DFT results

| formula | space group | case | method | remark | result |
|---|---|---|---|---|---|
| Si40C44H60 model of a-SiC:H at 42 at% H | - | reaction Si-H + H2S → Si-SH + H2 of one molecule with one Si-H bond, at one 1.48 Å bond picked as typical, with the attacked Si bonded to 1 H, 1 C and 2 Si, and the leaving H to 1 Si, with the molecule beside it, before it reacts | r2SCAN+rVV10 | the glass is a bond-switching model | separation between the Si under attack and the departing H 1.49 angstrom; Si–S distance (attacked atom to the molecule's S) 4.35 angstrom; S(molecule)–H(transferred) distance 1.34 angstrom; separation between the leaving and transferred hydrogen atoms 1.87 angstrom |
| amorphous In-Zn-O with In:Zn = 1:5 | - | O atom (bonded to 4 Zn; 3.13 Å from the defect) at an O vacancy (charge +2; the missing O was bonded to 1 In and 2 Zn; nearest metals In at 2.1 Å, Zn at 2.3 Å, Zn at 2.4 Å, Zn at 3.1 Å and Zn at 3.1 Å) | r²SCAN | such values missed their lab check; a learned potential made the glass | ¹⁷O C_Q -3.01 MHz; EFG asymmetry parameter η 0.77 |
| ScSi | Cmcm | interstitial O next to a vacancy of Sc, in a hole beside the vacant site | GGA-PBEsol | not checked against measurements | E_f − E_f,min for O sites, Sc-rich limit bounded by zero native defect formation energy 5.61 eV; E_f − E_f,min for O sites, Si-rich limit bounded by zero native defect formation energy 1.12 eV; defect formation energy relative to the lowest-energy O site, with chemical potentials halfway between their extremes 2.82 eV |
| short-circuited Rh/o-Hf0.5Zr0.5O2/Rh heterostructure (polar Pca2_1 phase, all layers (111)-oriented) | - | 6 cation planes thick, ordered alloy, fcc Rh strained to fit the film, abrupt single-domain model, polarization counted from cubic fluorite, with 1/2 N added for each outermost cation at its top interface, polarized toward the top interface | PBEsol with a finer k-mesh on r2SCAN+rVV10 geometries | the same calculation in HSE06 missed its lab check | φBn at the interface where P points from the electrode into the film 1.85 eV; electron Schottky barrier height with polarization pointing toward the interface 2.06 eV; depth of the valence-band maximum below the electrode Fermi level (P away from the interface) 2.18 eV; p-type Schottky barrier with polarisation pointing towards the interface 1.97 eV |
| displacement of H2O from [Ce(H2O)8]³⁺ by CH4N2O to form [Ce(CH4N2O)(H2O)7]³⁺ in aqueous solution | - | ligand, in any protonation state: urea | LC-ωPBE-D3(BJ)/SMD//B3LYP-D4 with no outer waters | the same calculation in ωB97M-V/SMD missed its lab check; the method's mean absolute error on like measurements is 10.4 log units | binding constant expressed as log10 K at 25 °C 0.9 |
| monoclinic hafnia | No. 14 | pair made of the O self-interstitial and a Ti-for-Hf substitution, charge +1, spin 1/2, about C1 symmetry, nucleus: O with 3 Hf at 2.06 to 2.12 Å and 1 O at 2.22 Å, 2.22 Å from the atom with the most spin | HSE | - | ¹⁷O Fermi contact term -28.5 MHz; anisotropic ¹⁷O hyperfine coupling constant b (A∥ = a + 2b) -27.2 MHz; eQV_zz/h at the ¹⁷O nucleus -1.53 MHz; EFG asymmetry parameter η 0.56; N↑ − N↓ in the atom's Voronoi cell 0.158 electrons; l = 0 projected spin population in the atom's PAW sphere 0.005 electrons |
| (2×1)-reconstructed Si(100) surface with each dimer atom capped by a single H | - | etch step Br2(g) → Br (held as an anion, near the surface but with no covalent bond to it) + Br (on a further Si and a further Si), with the surface's Si-Si parted (the first reaction of Br2 near the Si-Si back bond of (*Si)2(*SiH)SiBr), 1.18 nm² slab model | r2SCAN+rVV10 | its k-points omit Γ, so the gap may be too wide | slab valence band maximum (VBM) including surface states, relative to vacuum, before reaction -5.46 eV; lowest unoccupied level of the slab relative to the vacuum level before reaction -3.78 eV |
| wurtzite AlN | P63mc | Hf on Al's site next to a vacancy of N, net spin 1 μB at charge +3 and 0 μB at charge +2 | DD-r2SCAN | the pair isn't bound at some charges; such values missed their lab check | spectral width of the emission at T = 0 K (e⁻ capture, initial q = +3) 0.48 eV |
| nickel disilicide | No. 225 | fluorite lattice, pulled along [100], free to deform laterally and in shear | GGA-PBEsol | - | σ_true at 30% tensile strain 23.3 GPa; σ_true at 32.5% tensile strain 24.5 GPa; σ_true at 35% tensile strain 25.6 GPa; σ_true at 37.5% tensile strain 26.7 GPa |
| ZrSSe/SnSe2 heterobilayer (ZrSSe on top, ordered Se-Zr-S from the bottom) under interlayer sliding from AbC AcB to AbC BaC stacking | - | stacking sequence read from the bottom up, capital letters denote anions, lattice-matched by strain | LDA | not checked against measurements | lattice constant a 3.713 angstrom; change in the electrostatic potential rise from the vacuum below to the vacuum above -189.7 mV; switchable 2D polarisation (half the magnitude of the change in vertical dipole per unit area) 0.840 pC/m; sliding barrier per cell (AbC BaC start) 24.97 meV per unit cell; ΔEb/A for sliding out of AbC BaC stacking 2.092 meV/Å²; sliding barrier per cell (AbC AcB start) 6.47 meV per unit cell |
| amorphous Ga-Zn-O with Ga:Zn = 1:5 | - | O atom (bonded to 1 Ga and 3 Zn; 3.18 Å from the defect) at an O vacancy holding one H (charge -1; as H on metal; the missing O was bonded to 4 Zn; nearest metals Zn at 1.6 Å, Zn at 1.7 Å, Zn at 1.7 Å, Zn at 2.2 Å and Zn at 3.5 Å) | LAK on r2SCAN geometries | such values missed their lab check; a learned potential made the glass; metals trap two of the electrons, and in HSE06 such forms are almost never as stable as charge +1 | ¹⁷O C_Q -3.39 MHz |
| non-polar orthorhombic (Pbcn) Hf0.5Zr0.5O2 with Sn on 6.25% of the cation sites | - | clamped to the polar phase's (001) plane at -2% biaxial strain, in its own lowest orientation, one quasi-random Hf15Zr15Sn2O64 cell | r2SCAN+rVV10 | - | CN_eff(Sn) 5.9; mean Sn bond length 2.060 angstrom; CN_eff(Hf) 5.8; mean Hf bond length 2.075 angstrom; CN_eff(Zr) 5.8; mean Zr bond length 2.091 angstrom |